formula	symmetry	method	formation energy [eV per atom]	measured
Cu3 Rh1 Sr2	No. 69	r²SCAN	-0.09	-
Cs1 I4 K3	No. 13	r²SCAN+rVV10	-1.70	-
Pd1 Pt9 Sc2	No. 123	r²SCAN	-0.75	-
Mg1 O1 Sc1 Y2	No. 123	r²SCAN	-1.30	-
Rh4Cu3Sb	I4/mmm	r²SCAN	-0.12	-
Ce1 Li2 Mo1 O4	No. 119	r²SCAN+U	-2.47	-
CmZrO4	No. 166	r²SCAN	-3.33	-
In2 P2 Sr1	No. 11	r²SCAN+rVV10	-0.73	-
Ge2 Hf2 Ni4 Si2 Zr1	No. 71	r²SCAN	-0.84	-
C1b MnCoSb	-	r²SCAN	-0.14	-
Ir1 Sc2 Si2	No. 127	r²SCAN	-1.08	-
Fe5 Mn5 Si6	No. 38	r²SCAN	-0.26	-
Cs2CdSnTe4	I-42m	r²SCAN+rVV10	-0.82	-
As1 C4 Ti6	No. 63	r²SCAN	-1.03	-
MgTaFe4	F-43m	r²SCAN	0.03	-
TiCoIn	P-62m	r²SCAN	-0.15	-
Al2 Cu2 Sc1	No. 139	r²SCAN	-0.35	-
Mn5 Ni1 O12	No. 12	r²SCAN+U+rVV10	-1.58	-
strontium tungsten oxide (SrWO4)	No. 36	r²SCAN	-2.79	SrWO4 (I41/a): formation enthalpy = -398.3 kcal/mol, or -2.879 eV/atom (298 K)
Ni3 Sc4	No. 12	r²SCAN	-0.33	-
In2SnTe	I-42d	r²SCAN+rVV10	-0.20	-
Ba3SiO3(PO4)(OH)	C2	r²SCAN	-2.97	-
Cu1 Hf1 Ti1 Zn1	No. 216	r²SCAN	-0.15	-
Au6 Pd3 Ti2	No. 12	r²SCAN	-0.40	-
Cu12Mo3O16(SO4)5	Pm	r²SCAN+U	-1.32	-
Pd3 Yb1	No. 221	r²SCAN	-0.73	-
cubic caesium lithium molybdate	-	r²SCAN	-2.32	-
Au1 Mg1 Pt2	No. 139	r²SCAN	-0.50	-
C8H5NO4	No. 33	r²SCAN+rVV10	-0.25	-
Cu1 Ir5 Ti4	No. 123	r²SCAN	-0.78	-
Ba7 In13	No. 164	r²SCAN	-0.59	-
Co3 K2 Se4	No. 69	r²SCAN	-0.65	-